RhSi (P213), free-standing 1.04 nm diameter [111] nanowire, 54 atoms per repeat, as Rh27Si27
functional: RPBE on rescaled r²SCAN geometries
remark: partly reconstructed from the ideal cut
density of states at the Fermi level: 0.577 states/(eV atom)

TiSi (Pnma), isolated [001] wire in vacuum, 0.48 nm in diameter,, modeled as a periodic Ti3Si3 cell of 6 atoms
functional: PBEsol on rescaled r²SCAN geometries
remark: partly reconstructed from the ideal cut; functionals differ widely on its moments
density of states at the Fermi level: 0.750 states/(eV atom)

Mo (Im-3m), freestanding 0.63 nm thick membrane with (100) surface orientation, made, slab of 4 atomic layers, ordered H adlayer (10.1 atoms/nm²) on the top surface
functional: r2SCAN meta-GGA
density of states at the Fermi level (per atom of the conductor): 0.937 states/(eV atom)

HfN (Fm-3m), Si randomly substituted for Hf, c = 2.9/100 per lattice site, or 6% relative to Hf sites only
functional: DFT (PBEsol)
density of states at the Fermi level: 0.29 states/(eV atom)

RhAl (Pm-3m), freestanding 0.84 nm thick membrane with (110) surface orientation, made, 4 monolayers
functional: r2SCAN meta-GGA
density of states at the Fermi level: 0.429 states/(eV atom)

NbSi2 (P6222), free-standing 0.88 nm thick (0001) film, 4 atomic layers
functional: PBEsol on rescaled r²SCAN geometries
density of states at the Fermi level: 0.773 states/(eV atom)

Rh (Fm-3m), freestanding 0.4 nm thick membrane with (110) surface orientation, made, 3 monolayers
functional: PBEsol on rescaled r²SCAN geometries
remark: functionals differ widely on its moments
density of states at the Fermi level: 2.27 states/(eV atom)

RuAl (Pm-3m), randomly located nitrogen interstitial defects (N_i), N_defects/N_sites = 6.1/100
functional: LDA on PBEsol geometries
density of states at the Fermi level: 0.75 states/(eV atom)

Ir (Fm-3m), randomly located carbon interstitial defects (C_i), N_defects/N_sites = 12.0/100
functional: r²SCAN on PBEsol geometries
density of states at the Fermi level: 0.99 states/(eV atom)

WSi2 (I4/mmm), randomly located oxygen interstitial defects (O_i), N_defects/N_sites = 3.2/100
functional: LDA on PBEsol geometries
density of states at the Fermi level: 0.10 states/(eV atom)

YSi (Cmcm), randomly placed Y vacancies, 6.2 per 100 lattice sites, or 12% of the Y sites
functional: DFT (PBEsol)
density of states at the Fermi level: 0.55 states/(eV atom)

Al3Sc (Pm-3m), freestanding 3.07 nm thick membrane with (111) surface orientation, made, slab of 13 atomic layers, ordered H adlayer (3.5 atoms/nm²) on the top surface
functional: PBEsol on rescaled r²SCAN geometries
density of states at the Fermi level (per atom of the conductor): 0.338 states/(eV atom)

Au (Fm-3m), freestanding 1.43 nm thick membrane with (111) surface orientation, made, 6 monolayers
functional: PBEsol on rescaled r²SCAN geometries
density of states at the Fermi level: 0.304 states/(eV atom)

TiSi2 (Cmcm), randomly distributed Ti vacancies, c = 6.1/100 per lattice site, or 18% relative to Ti sites only
functional: r²SCAN on PBEsol geometries
density of states at the Fermi level: 0.31 states/(eV atom)

Ta (Im-3m), Al randomly substituted for Ta, N_defects/N_sites = 6.0/100
functional: r²SCAN on PBEsol geometries
density of states at the Fermi level: 1.1 states/(eV atom)

IrAl (Pm-3m), freestanding 1.82 nm thick membrane with (111) surface orientation, made, 21-layer slab, Al-terminated on both sides
functional: PBEsol on rescaled r²SCAN geometries
density of states at the Fermi level: 0.213 states/(eV atom)